{"formula": "F-covered amorphous SiO2 (4.1 F atoms/nm²)", "case": "etch step (*O)3SiF + Cl(g) → (*O)2SiClF + *O• (Cl• breaking the Si-O back bond, from the Si side), one Si at the site coordinated before the step to F at 1.56 Å and O at 1.61, 1.62 and 1.63 Å, 1.45 nm² simulation cell", "xc": "transition-state theory on HSE06-D3(BJ)//r2SCAN+rVV10", "remark": "this method missed its lab check on barriers; one patch of a glass that a learned potential made; one site of one small amorphous model; semilocal DFT tends to lower or remove radicals' barriers; the surface is metastable, as it has a lower form; without the halogen atom's spin-orbit coupling", "log10 of the rate in s⁻¹ at which a free site reacts over the barrier with the gas at 1 Torr, 25 °C": -12.4, "log10 of the rate in s⁻¹ at which a free site reacts over the barrier with the gas at 1 Torr, 250 °C": -5.5, "log10 of the rate in s⁻¹ at which a free site reacts over the barrier with the gas at 1 Torr, 600 °C": -1.7}
{"formula": "bare monoclinic HfO2(001)", "case": "surface O atom (bonded to Hf, and to W of the adsorbate; 1.1 Å above the adsorbate-free surface's top heavy atom) beside intact adsorbed WF6, coverage 0.95 per nm²", "xc": "PBEsol ΔSCF on r2SCAN+rVV10 geometries", "remark": "its lab check passed, but had no case like this; the surface is metastable, as it has a lower form; at best metastable, as a reacted form is lower; a bond of the surface opens; less sure, as electrons probably drifted into a level that the hole pulls down", "O 1s BE (vs. E_vac of the adsorbate-free surface, one-point calibration to experiment) [eV]": 537.97, "ΔE_B(O 1s) relative to the substrate line [eV]": 1.79}
{"formula": "clean Ru(0001)", "case": "band of the C-O stretch of O bonded to C and Ru (2 modes per cell) at the reacting site after the step W(CO)5* → W(CO)4* + CO* (earlier: W(CO)6 dissociates at its bond to CO), simulation cell of 1.0 nm²", "xc": "PBEsol", "remark": "not checked against measurements; the product may have lower forms", "IR band intensity per simulation cell (electric field along the surface normal) [km/mol]": 4.3}
{"formula": "Si(110), with one H on each top Si atom", "case": "gain peak (mostly the Si-H stretch of SiH bonded to three Si; the higher in wavenumber of 2 such) in the infrared difference spectrum (after less before, reacting groups only, field normal to the surface, 20 cm-1 line width) of the step Si-H* + SiMe3(NMe2) → Si-SiMe3* + HNMe2, 1.3 nm² cell", "xc": "r2SCAN+rVV10", "remark": "not checked against measurements; the product may have lower forms", "per-cell gain in infrared absorption intensity, given as that of one equally tall line [km/mol]": 2.4}
{"formula": "baddeleyite (ZrO2)", "case": "Cl–Nb defect pair (Cl_O–Nb_Zr), charge +1, spin 1/2, on the O site with 3 Zr at a mean 2.09 Å, about C1 symmetry, nucleus: Nb with 6 O at 2.03 to 2.20 Å and 1 Cl at 2.37 Å, part of the defect and with the most spin", "xc": "HSE06", "Voronoi spin population of the atom [electrons]": 0.740, "integrated s spin density inside the atomic PAW sphere [electrons]": 0.005, "spin-up minus spin-down p occupation in the atom's PAW sphere [electrons]": 0.007, "d-projected spin magnetization within the atom's PAW sphere [electrons]": 0.717}